Computed values

DFT-PBEsol run on hafnium vanadium tin sulfide HfVSn2S8 (space group No. 12) finished: volume = 21.8 Å³ per atom
PET-OMAD-S+D3(BJ) (machine-learned potential) run on Ge3Si3N8 (space group No. 6), -2% uniaxial deformation along [001] finished: volume = 11.2 Å³ per atom
WC run on SnGeO4 (space group No. 65) finished: formation energy = -1.54 eV per atom
PBE+D4 run on Ga-Al compound GaAl (space group No. 166), (0001)-plane biaxial strain: -3%, cell clamped out of plane finished: density of states within about 0.2 eV of the Fermi level = 0.372 states/eV per atom, mean Fermi velocity = 14.38 10⁵ m/s
DFT-PBE run on Mg2GeSiO6 (space group No. 146) finished: electron effective mass = 0.39 electron masses
DFT (LDA) run on titanium tantalum niobium nitride Ti2TaNbN4 (space group No. 10) finished: density of states within about 0.2 eV of the Fermi level = 0.436 states/eV per atom
rev-vdW-DF2 run on lead calcium tin oxide PbCaSn2O6 (space group No. 123) finished: electron effective mass = 0.22 electron masses
DFT-r2SCAN run on cadmium scandium sulfide CdSc2S4 (space group No. 82) finished: volume = 26.9 Å³ per atom
DFT (LDA) run on NaO4I (space group No. 88), under uniaxial strain of +2.4% in the [110] direction, other dimensions fixed finished: mean distance to the nearest neighbour = 1.891 Å, shortest distance from I to its first shell of neighbours = 1.782 Å, longest distance from I to its first shell of neighbours = 1.785 Å
r2SCAN+D4 run on silver indium gallium telluride Ag2InGaTe4 (space group No. 40) (remark: doubtful: it includes the strain energy of another functional's geometry) finished: energy relative to the I-4 order = 57.26 meV/atom
MACE-MPA-0 (machine-learned potential) run on ZrTa2C2Si (space group P-3m1) finished: volume = 13.8 Å³ per atom
DFT-PBEsol run on HfSi3C2Ge2 (space group No. 156) (remark: doubtful: it includes the strain energy of another functional's geometry) finished: formation energy = 0.06 eV per atom